Calculated properties

amorphous InGaZnO4, In atom (neighbours O at 2.13, 2.13, 2.21, 2.21 and 2.26 Å; nearest metal Zn at 3.11 Å; 4.39 Å from the defect) at an O vacancy holding two H (charge +1; as H2; the missing O was bonded to 2 In and 1 Ga; nearest metals In at 2.1 Å, Ga at 2.3 Å, In at 3.0 Å, Ga at 3.7 Å and Ga at 3.8 Å) by LAK on r²SCAN geometries (remark: not checked against measurements; a learned potential made the glass; it may ionize in a larger cell; the isotropic part lacks core polarization; this form is never the stable one in HSE06) -> ¹¹⁵In isotropic hyperfine coupling constant 84.0 MHz, principal value of A(¹¹⁵In) with the smallest magnitude 84.0 MHz, principal value of A(¹¹⁵In) with the second-largest magnitude 84.0 MHz, ¹¹⁵In hyperfine coupling tensor principal component (largest in magnitude) 85.0 MHz
methylated amorphous SiO2 (a model of SiOCH), with 2.8 Si-CH3 and 1.4 OH per nm², reaction [C2H3O2]* + Ru(cymene)(chd) → [C2H3O2]Ru(cymene)* + chd (Ru(cymene)(chd) = (1,3-cyclohexadiene)(p-cymene)ruthenium) at a full inhibitor layer of acetic acid (bound by AcOH + OH* → C2H3O2* + H2O; 0.7 per nm²), 1.45 nm² cell, gas at 10 Pa by transition-state theory on ωB97M-V//r²SCAN+rVV10 (remark: not checked against measurements; from a constrained structure, not a true saddle; one patch of a glass that a learned potential made; the constraint may raise the top; the slab may have a lower form; the true top may be higher; with estimated vibrations) -> log k (base 10, k in s⁻¹) for the surface reaction from the adsorbed state at 250 °C -21.9